DFT results

r²SCAN+U predicts that CrLa2O4 in I4/m has an average volume per atom of 16.8 Å³/atom.